Simulation summary

tetragonal intermetallic TiPt6Pd (space group P4/mmm, #123) (+2% (001) biaxial strain) was studied in EAM (force field), where its lowest ω_opt(Γ) (< 0 if imaginary) equals 63.34 cm⁻¹.